First-principles data

B3LYP-D4/C-PCM predicts that the third intermediate in the aqueous cleavage of the Zr-O bond of Zr(OH)3-OZr(OH)3 (a cluster model of ZrO2) by two HF (3 further explicit waters, etchant at 1 mol/L, its parts already together, a path on which the metal first binds the new group; at this point: with the bond whole and a new group other than water on the metal) has a Zr-O bond distance (bond to the leaving group) of 2.502 angstrom. B3LYP-D4/C-PCM gives the first transition state in the aqueous cleavage of the Zr-O bond of Zr(OH)3-OZr(OH)3 (a cluster model of ZrO2) by F⁻ (3 further explicit waters, etchant at 1 mol/L, a path on which the metal first binds the new group; at this point: Zr-F forms) a Zr-O bond distance (bond to the leaving group) of 2.147 angstrom, an imag. freq. (abs. value) of 102 cm^-1, a Zr-F distance (forming bond) of 3.163 angstrom and an angle between the incoming and leaving groups at the reaction center of 79 degrees.